When the (010) surface of SiO2 (Pna21) (14.1 Å film) is calculated with DFT-PBE (remark: doubtful: it includes the strain energy of another functional's geometry), the γ_surf is 1.92 J/m². Measurements on SiO2 (phase not stated) find a mean surface energy of 0.2577 J/m² (powder, filler surface in air, sum of dispersion and polar components, gravimetric wetting measurement).
We ran DFT-PBEsol on the (010) surface of Sr3Fe2O5 (Immm) (5.7 Å film) and found that its γ_surf is 1.11 J/m².
When the (100) surface of CaCoNiAs2 (I-4m2) (4.0 Å film) is calculated with WC (remark: doubtful: it includes the strain energy of another functional's geometry), the γ_surf is 1.16 J/m².
When a (11-20)-oriented surface of rhombohedral Pb3Sn2S4Se (No. 160) (8.5 Å thick film) is calculated with WC (remark: doubtful: it includes the strain energy of another functional's geometry), the γ_surf is 0.42 J/m².